compound  case  method  remark  Hf Bader charge (ground state) [e]  final-state Bader charge of Hf, including the core-hole charge [e]
clean (001)-oriented monoclinic HfO2 surface  surface Hf atom (bonded to 4 O, and to F of the adsorbate; 0.6 Å below the adsorbate-free surface's top heavy atom) beside reacted MoF6 (split into F4Mo (on Hf and O) and 2 × F (on Hf)), at a coverage of 0.95/nm²  r2SCAN on r2SCAN+rVV10 geometries  the surface is metastable, as it has a lower form; other products may be lower  2.60  2.79